Simulation summary

MgHg4SSe4 (space group R3m) by r2SCAN+rVV10+SOC => calculated electronic band gap 0.00 eV
monoclinic CdZnMgSeTe₂ (space group C2, No. 5) by MVS => hole conductivity effective mass (directional harmonic mean) 0.416 m0
NaGeNO (space group Pmmn) by mTASK => me* 0.31 m0
V2MoN3 (space group R32) by HSE12s => density of electronic states g(E) within roughly 0.2 eV on either side of the Fermi level 0.288 states/eV per atom, Hill shear modulus 296.7 GPa, Young's modulus (Voigt–Reuss–Hill average) 716.3 GPa, C11 772.4 GPa, C12 201.9 GPa, C13 181.9 GPa